When BaLaCuO₄ (I4mm) is calculated with DFT (r2SCAN) (remark: without LO-TO splitting), the highest optical phonon frequency at Γ is 561 cm^-1.
We ran HISS on Mn₄BC (I422) (remark: without LO-TO splitting) and found that its highest optical phonon frequency at Γ is 632 cm^-1.
We ran DFT (r2SCAN) on In₇PSb₆ (I4̄m2) (remark: without LO-TO splitting) and found that its highest optical phonon frequency at Γ is 270 cm^-1.
When TiPt₅ (Cmmm) is calculated with hybrid DFT (HSE06) (remark: without LO-TO splitting), the highest optical phonon frequency at Γ is 224 cm^-1.